Simulation summary

Task: estimate the RPBE result for Re diffusion in bulk Mo (remark: the same calculation in r2SCAN missed its lab check).
Answer: Re_Mo–V_Mo pair migration barrier 1.44 eV